First-principles data

When a (11-20)-oriented NbZr2HfN4 surface (space group R-3m, no. 166) (4.8 Å film) is calculated with TM, the electron work function is 3.46 eV. We ran optB88-vdW on a (100)-oriented Zn3Pd surface (space group I4/mmm, no. 139) (9.4 Å film) and found that its electron work function is 4.46 eV. We ran PBEsol on a (110)-oriented CuWTi2 surface (space group P4/mmm, no. 123) (4.5 Å film) and found that its electron work function is 4.28 eV. We ran HSE06 on the (010) surface of Ag2Al (space group P21/m) (8.9 Å film) and found that its electron work function is 4.12 eV.